Relaxed structures from a DFT study of cyclo[CCCH2CH2CHCHCH2CH2] adsorbed on Ir(100)

They can include metastable forms and reference structures, such as a clean host or a free molecule. Learned potentials proposed many of the starting structures, and made any amorphous part.

A slab (C8H10Ir80), relaxed in rev-vdW-DF2 with the first 48 atoms held:
98
Lattice="10.9144 0 0 0 10.9144 0 0 0 25" pbc="T T F"
Ir 0 0 6
Ir 2.729 0 6
Ir 5.457 0 6
Ir 8.186 0 6
Ir 0 2.729 6
Ir 2.729 2.729 6
Ir 5.457 2.729 6
Ir 8.186 2.729 6
Ir 0 5.457 6
Ir 2.729 5.457 6
Ir 5.457 5.457 6
Ir 8.186 5.457 6
Ir 0 8.186 6
Ir 2.729 8.186 6
Ir 5.457 8.186 6
Ir 8.186 8.186 6
Ir 1.364 1.364 7.929
Ir 4.093 1.364 7.929
Ir 6.822 1.364 7.929
Ir 9.55 1.364 7.929
Ir 1.364 4.093 7.929
Ir 4.093 4.093 7.929
Ir 6.822 4.093 7.929
Ir 9.55 4.093 7.929
Ir 1.364 6.822 7.929
Ir 4.093 6.822 7.929
Ir 6.822 6.822 7.929
Ir 9.55 6.822 7.929
Ir 1.364 9.55 7.929
Ir 4.093 9.55 7.929
Ir 6.822 9.55 7.929
Ir 9.55 9.55 7.929
Ir 0 0 9.859
Ir 2.729 0 9.859
Ir 5.457 0 9.859
Ir 8.186 0 9.859
Ir 0 2.729 9.859
Ir 2.729 2.729 9.859
Ir 5.457 2.729 9.859
Ir 8.186 2.729 9.859
Ir 0 5.457 9.859
Ir 2.729 5.457 9.859
Ir 5.457 5.457 9.859
Ir 8.186 5.457 9.859
Ir 0 8.186 9.859
Ir 2.729 8.186 9.859
Ir 5.457 8.186 9.859
Ir 8.186 8.186 9.859
Ir 4.093 1.349 11.827
Ir 1.36 1.367 11.812
Ir 6.825 1.367 11.812
Ir 9.55 1.362 11.804
Ir 1.369 4.092 11.823
Ir 4.093 4.083 11.815
Ir 6.817 4.092 11.823
Ir 9.55 4.091 11.809
Ir 1.36 6.821 11.813
Ir 4.093 6.815 11.819
Ir 6.826 6.821 11.813
Ir 9.55 6.821 11.808
Ir 4.093 9.548 11.833
Ir 9.55 9.541 11.805
Ir 1.379 9.555 11.829
Ir 6.807 9.555 11.829
Ir 8.207 0.001 13.63
Ir 10.893 0.001 13.63
Ir 8.197 2.726 13.635
Ir 10.903 2.726 13.635
Ir 8.2 5.457 13.636
Ir 10.9 5.457 13.636
Ir 2.723 8.159 13.644
Ir 5.463 8.159 13.644
Ir 8.191 8.178 13.638
Ir 10.909 8.178 13.638
Ir 2.723 5.446 13.697
Ir 5.463 5.446 13.697
Ir 2.675 10.874 13.674
Ir 5.512 10.874 13.674
Ir 2.736 2.713 13.764
Ir 5.45 2.712 13.765
C 3.36 4.188 15.211
C 4.827 4.188 15.21
C 3.326 1.62 15.535
C 4.855 1.622 15.539
H 2.979 0.517 15.566
H 5.205 0.52 15.57
H 6.626 4.242 16.381
H 1.565 4.251 16.39
C 2.595 3.881 16.482
C 5.593 3.882 16.48
H 1.534 1.977 16.653
H 6.638 1.971 16.676
C 2.576 2.327 16.672
C 5.598 2.33 16.68
H 3.053 4.385 17.349
H 5.145 4.396 17.347
H 2.995 2.04 17.653
H 5.164 2.052 17.656

A slab (C8H10Ir80), relaxed in rev-vdW-DF2 with the first 48 atoms held:
98
Lattice="10.9144 0 0 0 10.9144 0 0 0 25" pbc="T T F"
Ir 0 0 6
Ir 2.729 0 6
Ir 5.457 0 6
Ir 8.186 0 6
Ir 0 2.729 6
Ir 2.729 2.729 6
Ir 5.457 2.729 6
Ir 8.186 2.729 6
Ir 0 5.457 6
Ir 2.729 5.457 6
Ir 5.457 5.457 6
Ir 8.186 5.457 6
Ir 0 8.186 6
Ir 2.729 8.186 6
Ir 5.457 8.186 6
Ir 8.186 8.186 6
Ir 1.364 1.364 7.929
Ir 4.093 1.364 7.929
Ir 6.822 1.364 7.929
Ir 9.55 1.364 7.929
Ir 1.364 4.093 7.929
Ir 4.093 4.093 7.929
Ir 6.822 4.093 7.929
Ir 9.55 4.093 7.929
Ir 1.364 6.822 7.929
Ir 4.093 6.822 7.929
Ir 6.822 6.822 7.929
Ir 9.55 6.822 7.929
Ir 1.364 9.55 7.929
Ir 4.093 9.55 7.929
Ir 6.822 9.55 7.929
Ir 9.55 9.55 7.929
Ir 0 0 9.859
Ir 2.729 0 9.859
Ir 5.457 0 9.859
Ir 8.186 0 9.859
Ir 0 2.729 9.859
Ir 2.729 2.729 9.859
Ir 5.457 2.729 9.859
Ir 8.186 2.729 9.859
Ir 0 5.457 9.859
Ir 2.729 5.457 9.859
Ir 5.457 5.457 9.859
Ir 8.186 5.457 9.859
Ir 0 8.186 9.859
Ir 2.729 8.186 9.859
Ir 5.457 8.186 9.859
Ir 8.186 8.186 9.859
Ir 1.37 1.362 11.807
Ir 4.096 1.37 11.809
Ir 9.555 1.369 11.831
Ir 1.361 4.091 11.807
Ir 4.1 4.089 11.81
Ir 6.829 4.094 11.833
Ir 9.534 4.074 11.832
Ir 1.357 6.814 11.817
Ir 4.093 6.824 11.806
Ir 6.815 6.827 11.807
Ir 9.545 6.818 11.809
Ir 1.366 9.55 11.805
Ir 4.09 9.548 11.802
Ir 6.824 9.556 11.812
Ir 9.542 9.562 11.816
Ir 6.84 1.381 11.856
Ir 2.73 0.001 13.632
Ir 2.719 2.726 13.629
Ir 5.416 2.744 13.639
Ir 0.038 5.494 13.649
Ir 2.744 5.458 13.631
Ir 5.446 5.474 13.634
Ir 0.001 8.201 13.632
Ir 2.729 8.187 13.63
Ir 5.455 8.186 13.635
Ir 8.182 8.173 13.629
Ir 0.024 10.905 13.631
Ir 5.43 10.897 13.625
Ir 0.017 2.752 13.677
Ir 8.209 5.474 13.674
Ir 8.196 10.857 13.666
Ir 8.114 2.67 14.08
C 9.877 3.409 15.272
C 8.841 4.4 15.26
H 7.705 0.304 15.727
C 8.133 1.339 15.835
H 6.086 1.961 15.875
C 7.112 2.353 15.98
H 10.085 0.555 16.161
H 7.414 5.575 16.348
C 8.07 4.713 16.534
C 9.44 1.335 16.603
H 0.356 2.497 16.643
C 10.189 2.68 16.572
C 7.206 3.503 16.978
H 6.183 3.857 17.171
H 8.775 5.023 17.324
H 9.914 3.308 17.435
H 9.24 1.025 17.647
H 7.582 3.094 17.932

A slab (C8H10Ir80), relaxed in rev-vdW-DF2 with the first 48 atoms held:
98
Lattice="10.9144 0 0 0 10.9144 0 0 0 25" pbc="T T F"
Ir 0 0 6
Ir 2.729 0 6
Ir 5.457 0 6
Ir 8.186 0 6
Ir 0 2.729 6
Ir 2.729 2.729 6
Ir 5.457 2.729 6
Ir 8.186 2.729 6
Ir 0 5.457 6
Ir 2.729 5.457 6
Ir 5.457 5.457 6
Ir 8.186 5.457 6
Ir 0 8.186 6
Ir 2.729 8.186 6
Ir 5.457 8.186 6
Ir 8.186 8.186 6
Ir 1.364 1.364 7.929
Ir 4.093 1.364 7.929
Ir 6.822 1.364 7.929
Ir 9.55 1.364 7.929
Ir 1.364 4.093 7.929
Ir 4.093 4.093 7.929
Ir 6.822 4.093 7.929
Ir 9.55 4.093 7.929
Ir 1.364 6.822 7.929
Ir 4.093 6.822 7.929
Ir 6.822 6.822 7.929
Ir 9.55 6.822 7.929
Ir 1.364 9.55 7.929
Ir 4.093 9.55 7.929
Ir 6.822 9.55 7.929
Ir 9.55 9.55 7.929
Ir 0 0 9.859
Ir 2.729 0 9.859
Ir 5.457 0 9.859
Ir 8.186 0 9.859
Ir 0 2.729 9.859
Ir 2.729 2.729 9.859
Ir 5.457 2.729 9.859
Ir 8.186 2.729 9.859
Ir 0 5.457 9.859
Ir 2.729 5.457 9.859
Ir 5.457 5.457 9.859
Ir 8.186 5.457 9.859
Ir 0 8.186 9.859
Ir 2.729 8.186 9.859
Ir 5.457 8.186 9.859
Ir 8.186 8.186 9.859
Ir 1.362 1.366 11.804
Ir 4.093 1.365 11.808
Ir 6.82 1.359 11.806
Ir 9.554 1.365 11.803
Ir 1.366 4.095 11.82
Ir 4.091 4.104 11.832
Ir 6.817 4.097 11.845
Ir 9.549 4.105 11.834
Ir 1.366 6.816 11.816
Ir 4.091 6.82 11.819
Ir 6.817 6.821 11.835
Ir 9.545 6.811 11.837
Ir 1.367 9.548 11.807
Ir 4.092 9.548 11.802
Ir 9.547 9.544 11.808
Ir 6.826 9.552 11.806
Ir 0 0.001 13.629
Ir 2.727 0.012 13.63
Ir 8.187 0.001 13.631
Ir 0.007 2.728 13.635
Ir 2.713 2.717 13.636
Ir 5.433 2.666 13.625
Ir 8.214 2.696 13.624
Ir 2.691 8.231 13.634
Ir 8.196 8.209 13.64
Ir 10.909 8.191 13.633
Ir 5.46 10.891 13.631
Ir 0.027 5.458 13.652
Ir 2.731 5.502 13.714
Ir 8.171 5.467 13.712
Ir 5.419 8.195 13.673
Ir 5.51 5.334 13.894
C 3.982 5.986 15.271
C 4.989 7.013 15.252
H 6.662 3.479 15.575
C 6.287 4.512 15.739
C 7.485 5.415 15.801
H 7.91 7.542 15.906
H 8.378 4.92 16.22
H 3.099 4.355 16.349
C 7.273 6.792 16.436
C 3.858 5.131 16.52
C 5.824 7.328 16.483
H 5.875 8.423 16.589
C 5.22 4.465 16.858
H 5.034 3.404 17.08
H 3.493 5.753 17.357
H 5.312 6.958 17.385
H 7.671 6.775 17.467
H 5.65 4.903 17.774

A slab (C8H10Ir80), relaxed in rev-vdW-DF2 with the first 48 atoms held:
98
Lattice="10.9144 0 0 0 10.9144 0 0 0 25" pbc="T T F"
Ir 0 0 6
Ir 2.729 0 6
Ir 5.457 0 6
Ir 8.186 0 6
Ir 0 2.729 6
Ir 2.729 2.729 6
Ir 5.457 2.729 6
Ir 8.186 2.729 6
Ir 0 5.457 6
Ir 2.729 5.457 6
Ir 5.457 5.457 6
Ir 8.186 5.457 6
Ir 0 8.186 6
Ir 2.729 8.186 6
Ir 5.457 8.186 6
Ir 8.186 8.186 6
Ir 1.364 1.364 7.929
Ir 4.093 1.364 7.929
Ir 6.822 1.364 7.929
Ir 9.55 1.364 7.929
Ir 1.364 4.093 7.929
Ir 4.093 4.093 7.929
Ir 6.822 4.093 7.929
Ir 9.55 4.093 7.929
Ir 1.364 6.822 7.929
Ir 4.093 6.822 7.929
Ir 6.822 6.822 7.929
Ir 9.55 6.822 7.929
Ir 1.364 9.55 7.929
Ir 4.093 9.55 7.929
Ir 6.822 9.55 7.929
Ir 9.55 9.55 7.929
Ir 0 0 9.859
Ir 2.729 0 9.859
Ir 5.457 0 9.859
Ir 8.186 0 9.859
Ir 0 2.729 9.859
Ir 2.729 2.729 9.859
Ir 5.457 2.729 9.859
Ir 8.186 2.729 9.859
Ir 0 5.457 9.859
Ir 2.729 5.457 9.859
Ir 5.457 5.457 9.859
Ir 8.186 5.457 9.859
Ir 0 8.186 9.859
Ir 2.729 8.186 9.859
Ir 5.457 8.186 9.859
Ir 8.186 8.186 9.859
Ir 1.364 1.362 11.831
Ir 4.093 1.373 11.828
Ir 6.822 1.362 11.818
Ir 9.55 1.373 11.828
Ir 1.364 4.087 11.836
Ir 4.083 4.092 11.848
Ir 6.822 4.091 11.813
Ir 9.56 4.092 11.848
Ir 1.364 6.823 11.818
Ir 4.096 6.818 11.823
Ir 6.822 6.822 11.813
Ir 9.547 6.818 11.822
Ir 1.364 9.542 11.806
Ir 4.102 9.549 11.804
Ir 6.822 9.55 11.81
Ir 9.541 9.549 11.804
Ir 5.473 2.728 13.647
Ir 8.171 2.728 13.648
Ir 5.472 5.46 13.642
Ir 8.171 5.46 13.641
Ir 2.735 8.202 13.632
Ir 5.46 8.185 13.638
Ir 8.183 8.185 13.638
Ir 10.908 8.203 13.632
Ir 2.737 10.887 13.626
Ir 5.457 10.911 13.638
Ir 8.185 10.911 13.638
Ir 10.906 10.887 13.626
Ir 0.013 2.699 13.711
Ir 2.716 2.7 13.708
Ir 2.741 5.473 13.706
Ir 10.902 5.473 13.704
C 0.676 5.32 15.56
C 2.049 5.322 15.562
C 0.618 2.48 15.791
C 2.125 2.481 15.787
H 0.283 1.431 15.907
H 2.463 1.433 15.904
H 9.712 5.24 16.587
H 3.916 5.266 16.612
H 3.992 2.993 16.671
H 9.677 2.969 16.713
C 2.894 4.873 16.706
C 10.741 4.868 16.7
C 2.944 3.312 16.776
C 10.721 3.308 16.789
H 0.225 5.291 17.64
H 2.474 5.275 17.645
H 0.154 3.014 17.799
H 2.627 3.001 17.791

A slab (C8H10Ir80), relaxed in rev-vdW-DF2 with the first 48 atoms held:
98
Lattice="10.9144 0 0 0 10.9144 0 0 0 25" pbc="T T F"
Ir 0 0 6
Ir 2.729 0 6
Ir 5.457 0 6
Ir 8.186 0 6
Ir 0 2.729 6
Ir 2.729 2.729 6
Ir 5.457 2.729 6
Ir 8.186 2.729 6
Ir 0 5.457 6
Ir 2.729 5.457 6
Ir 5.457 5.457 6
Ir 8.186 5.457 6
Ir 0 8.186 6
Ir 2.729 8.186 6
Ir 5.457 8.186 6
Ir 8.186 8.186 6
Ir 1.364 1.364 7.929
Ir 4.093 1.364 7.929
Ir 6.822 1.364 7.929
Ir 9.55 1.364 7.929
Ir 1.364 4.093 7.929
Ir 4.093 4.093 7.929
Ir 6.822 4.093 7.929
Ir 9.55 4.093 7.929
Ir 1.364 6.822 7.929
Ir 4.093 6.822 7.929
Ir 6.822 6.822 7.929
Ir 9.55 6.822 7.929
Ir 1.364 9.55 7.929
Ir 4.093 9.55 7.929
Ir 6.822 9.55 7.929
Ir 9.55 9.55 7.929
Ir 0 0 9.859
Ir 2.729 0 9.859
Ir 5.457 0 9.859
Ir 8.186 0 9.859
Ir 0 2.729 9.859
Ir 2.729 2.729 9.859
Ir 5.457 2.729 9.859
Ir 8.186 2.729 9.859
Ir 0 5.457 9.859
Ir 2.729 5.457 9.859
Ir 5.457 5.457 9.859
Ir 8.186 5.457 9.859
Ir 0 8.186 9.859
Ir 2.729 8.186 9.859
Ir 5.457 8.186 9.859
Ir 8.186 8.186 9.859
Ir 1.372 1.357 11.806
Ir 4.099 1.368 11.811
Ir 9.554 1.37 11.829
Ir 1.359 4.088 11.81
Ir 4.102 4.088 11.812
Ir 6.826 4.098 11.829
Ir 9.529 4.073 11.833
Ir 1.355 6.812 11.822
Ir 4.091 6.825 11.807
Ir 6.816 6.83 11.807
Ir 9.546 6.817 11.81
Ir 1.367 9.549 11.807
Ir 4.09 9.548 11.804
Ir 6.826 9.556 11.811
Ir 9.546 9.558 11.811
Ir 6.841 1.385 11.854
Ir 2.731 -0.001 13.635
Ir 2.722 2.725 13.628
Ir 5.415 2.739 13.645
Ir 2.745 5.456 13.633
Ir 5.448 5.476 13.632
Ir 2.729 8.186 13.632
Ir 5.457 8.189 13.634
Ir 8.182 8.18 13.629
Ir 10.913 8.202 13.633
Ir 0.017 10.904 13.634
Ir 5.442 10.896 13.627
Ir 8.199 10.878 13.641
Ir 0.016 2.743 13.67
Ir 0.032 5.49 13.657
Ir 8.2 5.475 13.672
Ir 8.126 2.666 14.104
C 9.903 3.434 15.259
C 8.894 4.452 15.267
H 5.92 2.192 15.841
H 7.547 0.577 15.893
C 7.961 1.597 15.997
C 6.942 2.615 15.952
H 6.059 4.499 16.324
H 0.339 2.262 16.457
C 10.255 2.712 16.551
C 8.187 4.788 16.573
H 7.905 5.85 16.58
H 9.711 0.624 16.665
C 6.918 3.924 16.71
C 9.224 1.595 16.842
H 10.319 3.437 17.378
H 8.867 4.635 17.425
H 6.705 3.715 17.776
H 8.929 1.611 17.908
